First-principles data

compound  system  theory  remark  ¹³C Fermi contact term a [MHz]  dipolar ¹³C hyperfine coupling constant T (A∥ = a_iso + 2T) [MHz]
4H-SiC  nitrogen–fluorine defect pair (N_{C}–F_{C}), 4H polytype, charge -1, spin 1/2, on the hexagonal site of C and the quasi-cubic site of C, about C1 symmetry, nucleus: C with 4 Si at 1.85 to 1.88 Å, 1.88 Å from the atom with the most spin  r²SCAN on HSE06 geometries  in a test radical the isotropic part was over 25% off the all-electron value  35.8  3.95